Simulation summary

Within r²SCAN+rVV10//rev-vdW-DF2, the reaction CH3* → CH2* + H* on Si-terminated Mo3Si(110) precovered with 7.4 CH3 per nm² (1.35 nm² surface supercell) (remark: the same calculation in rev-vdW-DF2 missed its lab check on clean surfaces' barriers; the layer rearranges into a lower form than its reference; the layer has a lower arrangement that the search missed; the barrier may be too high, as the path starts above the reactants' lowest state) is found to have a reverse barrier height, E_b,rev, from products at infinite separation on the surface of 0.68 eV. Within optB88-vdW//rev-vdW-DF2, adsorbed Al(C2H5)3 on Al-terminated RuAl(100) carrying 11.2 pre-adsorbed F per nm² (1.07 nm² surface supercell) (remark: the same calculation in rev-vdW-DF2 missed its lab check on clean surfaces; the layer rearranges into a higher form than its reference, and a lower one may exist; it may split as it lands; it binds differently on the clean surface) is found to have a shift in adsorption energy vs. the clean surface (positive if weaker) of 0.04 eV. A Ga atom (bonded to 4 O at 1.78 to 1.92 Å; 2.6 Å from the defect's centre; 0.9 Å into the amorphous In3GaZn2O8 from the interface) at an O vacancy with added H (charge +3; 0.9 Å into the amorphous In3GaZn2O8 from the interface) in a stack of a-Al2O3/a-In3GaZn2O8 stack was studied in PBEsol ΔSCF on HSE06 geometries (remark: atoms' shifts narrowly missed their lab check; one small model of the interface; includes a wider rearrangement of the stack; atoms move off their sites; the passivant doesn't stay bonded at the defect), where its Ga 2p core-electron binding energy shift (ΔCEBE), zeroed at the interior average of the amorphous In3GaZn2O8 film without the defect equals 0.44 eV, its Ga 2p initial-state shift with respect to the average binding energy in the interior of the amorphous In3GaZn2O8 without the defect equals 0.37 eV and its final-state shift ΔE_FS(Ga 2p) vs. the mean line inside a-In3GaZn2O8 without the defect equals 0.07 eV. Within HSE06, the Co_La defect in A-type La2O3 (charge +2, spin 3, about Cs symmetry, nucleus: O with 1 Co at 1.84 Å and 3 La at 2.40 Å, 1.84 Å from the atom with the most spin) (remark: a lower, rearranged state exists) is found to have a ¹⁷O principal hyperfine coupling constant (smallest in magnitude) of -6.69 MHz, an oxygen-17 hyperfine interaction tensor eigenvalue with the middle absolute value of -7.00 MHz, a largest-magnitude principal value of the ¹⁷O hyperfine tensor of -20.3 MHz and a core-polarization contribution to the ¹⁷O isotropic hyperfine coupling constant of 8.22 MHz. CH3OH* → CH3O* + H* on Ru(10-15) already carrying 5.9 × 10¹⁴ C2H5/cm² (1.35 nm² surface supercell) was studied in harmonic transition-state theory on RPBE//rev-vdW-DF2 (remark: the layer has a lower arrangement that the search missed; the search may have missed a lower arrangement of the layer; any barrier to entering the layer is left out), where its log10(reaction probability per collision from the gas) at 300 °C, site blocking by the layer ignored equals -16.1. gaseous InCl3(py) (name: trichloro(pyridine)indium) was studied in binary-encounter-Bethe (BEB) theory on G0W0 levels//ωB97X-D3(BJ) (remark: this method missed its lab check), where its total electron ionization (EI) cross-section maximum equals 26.8 Å². Within HSE06 ΔSCF on r²SCAN+rVV10 geometries, an As atom (bonded to 3 H, and to Ga of the surface) of intact adsorbed AsH3 on clean (110)-oriented In0.5Ga0.5As surface (adsorbate coverage of 0.69 per nm²) (remark: not checked against measurements; the alloy is an ordered stand-in) is found to have an As 3d5/2 BE shift from As with 3 bonded H neighbors in AsH3 vapor of -0.92 eV. Within HSE06, a near-interface interstitial O atom in the HfO2-on-GaN(0001) stack (5.4 Å into the GaN from interface 2, the N face, (000-1), of GaN against HfO2, bonded to 4 Ga at charge +2, bonded to 2 Ga + 1 N at charge 0) (remark: one site in one model; shallow levels aren't counted; includes a wider rearrangement of the stack; the defect moves or rebonds away from this site) is found to have a stable charge state at the VBM of GaN of 2 e and an equilibrium charge state with E_F at the conduction band edge of GaN of 0.00 e. gaseous WO2(OEt)2 (name: diethoxodioxotungsten) was studied in binary-encounter-Bethe (BEB) theory on G0W0 levels//ωB97X-D3(BJ) (remark: not checked against measurements), where its total electron-impact ionization cross section at 100 eV equals 22.2 Å², its total electron-impact ionization cross section at 200 eV equals 18.4 Å², its total electron-impact ionization cross section at 500 eV equals 11.2 Å² and its total electron-impact ionization cross section at 1000 eV equals 6.86 Å². the ligand redistribution NbH3Cl2(g) + AlH3(g) → NbH4Cl(g) + AlH2Cl(g) was studied in ωB97X-D3(BJ), where its r_Nb–H (new bond in product 1) equals 1.78 Å, its Mayer bond index for the Nb-H bond formed in the first product equals 0.96, its charge on Nb in the first product from Hirshfeld population analysis equals 0.66 e, its new Al–Cl bond length in the second product equals 2.10 Å, its Mayer bond order (MBO) of the newly formed Al–Cl bond in the second product equals 1.18 and its Hirshfeld charge at the Al center of the second product equals 0.52 e. A Cl atom (in Cl3Ti; bonded to Ti, and to Mg of the surface) of the adsorbed product of the step TiCl4 → TiCl3* + Cl* on clean (100)-oriented MgO surface (adsorbate coverage of 0.71 per nm²) was studied in PBEsol ΔSCF on r²SCAN+rVV10 geometries (remark: not checked against measurements; the product may have lower forms), where its Cl 2p3/2 core-level shift (CLS) from the line of Cl bound to Ti in gas-phase TiCl4 equals -3.46 eV. Within DD-r²SCAN, the Ga_Zr defect in baddeleyite (O2Zr) (overall spin moment 2 μB when the defect charge is +1, 1 μB when it is 0, metastable arrangement when it is +1) (remark: the same atoms are lower as another defect; the host also self-traps holes; from an extrapolated curve; such barriers missed their lab check, and real ones can be far lower) is found to have a classical barrier to hole trapping by the defect in charge state 0, from configuration-coordinate curves of 0.01 eV and a Marcus barrier for hole capture in charge state 0 of 0.03 eV. Within r²SCAN, brittle cleavage along a (100) sheet of In solutes occupying Cu lattice sites in Cu (space group Fm-3m, no. 225) (Γ_In = 3.92 nm⁻² (1 per 4 primitive 2D cells), cell charge q = 0, cleaved between atomic planes spaced by 1.79 Å) is found to have a cohesive stress at a rigid separation of 0.25 Å of 15.4 GPa, a cohesive stress at a rigid separation of 0.45 Å of 19.6 GPa, a cohesive stress at a rigid separation of 0.55 Å of 20.0 GPa, a cohesive stress at a rigid separation of 0.65 Å of 19.6 GPa, a cohesive stress at a rigid separation of 0.9 Å of 17.3 GPa and a cohesive stress at a rigid separation of 1.4 Å of 10.5 GPa. Within harmonic transition-state theory on r²SCAN+rVV10//rev-vdW-DF2, the reaction Mo(NH2)(PF3)* → Mo(NH)(PF3)* + H* on Mo/N-terminated β-Mo2N(001) (remark: the same calculation in rev-vdW-DF2 missed its lab check on barriers) is found to have a log10(k_f/s⁻¹) at 200 °C of 1.5, a log10(k_f/s⁻¹) at 300 °C of 3.4 and a log10(k_f/s⁻¹) at 400 °C of 4.7. Within r²SCAN+rVV10//rev-vdW-DF2, the reaction SiH2Cl2* → SiHCl2* + H* on Si-terminated NiSi2(111) precovered with 15.6 Ni per nm² (1.15 nm² cell) (remark: the same calculation in rev-vdW-DF2 missed its lab check on clean surfaces' barriers; an adsorbed state may be short-lived; it may split as it lands) is found to have an activation energy (E_a) relative to the adsorbed reactant state of 0.10 eV. Within LAK on r²SCAN geometries, a Ga atom (with a share of the trapped electrons; neighbours O at 1.85, 1.93 and 1.94 Å; nearest metal Zn at 2.40 Å; 1.7 Å from the defect) at an O vacancy holding one H (charge -1; as H on metal; the missing O was bonded to 1 In, 1 Ga and 1 Zn; nearest metals Ga at 1.7 Å, Zn at 1.7 Å, In at 2.4 Å, Ga at 2.6 Å and In at 2.9 Å) in a-InGaZnO4 (remark: such values missed their lab check; a learned potential made the glass; it may ionize in a larger cell; metals trap two of the electrons, and in HSE06 such forms are almost never as stable as charge +1) is found to have a ⁷¹Ga quadrupolar coupling constant C_Q of -21.0 MHz and an asymmetry parameter of the nuclear quadrupole interaction of 0.82.